compound & symmetry & system & functional & average electron effective mass [m0] \\
\hline
monoclinic C$_6$N$_4$ & P2$_1$/c & under biaxial strain of +1.6% in the (010) plane & r2SCAN+D3(BJ) & 1.43 \\